DFT-PBEsol run on W2MnPtNi2 (P4mm), -0.8% biaxial strain in the (100) plane finished: total magnetic moment per atom = 0.00 μB/atom
DFT (LDA) run on Cs2KTiF6 (Fm-3m), (111) biaxial strain, ε = -2.25% finished: total magnetic moment per atom = 0.10 μB/atom
DFT-PBEsol run on MgLa2FeO6 (R-3) finished: total magnetic moment per atom = 0.20 μB/atom
optPBE-vdW run on MnB (I41/amd) finished: total magnetic moment per atom = 0.84 μB/atom; vs measured: MnB (Pnma): saturation moment per atom 0.96 μB
rVV10 run on MnVSe3 (P21/m) finished: total magnetic moment per atom = 0.00 μB/atom
DFT (r2SCAN) run on LiTiZr2O6 (I4/m), constrained to the LiTiPb2O6 lattice finished: total magnetic moment per atom = 0.10 μB/atom
WC run on Co3Cu7 (C2/m) finished: total magnetic moment per atom = 0.45 μB/atom
DFT (r2SCAN) run on CuCr5Se8 (F-43m), +2.4% biaxial strain in the (001) plane finished: total magnetic moment per atom = 1.07 μB/atom
DFT (r2SCAN) run on Mn3Co4Pd (P-4m2) (remark: doubtful) finished: total magnetic moment per atom = 0.77 μB/atom
hybrid DFT (HSE06) run on CsCl-type CoSi finished: total magnetic moment per atom = 0.47 μB/atom
DFT (r2SCAN) run on CoPd2Zn (P4mm), +1.5% biaxial strain in the (001) plane, other dimensions held finished: total magnetic moment per atom = 0.49 μB/atom
DFT-PBEsol run on Re3Fe7Ni2Pd2 (P4mm), constrained to the Mn3Fe7Ni2Pd2 lattice finished: total magnetic moment per atom = 0.98 μB/atom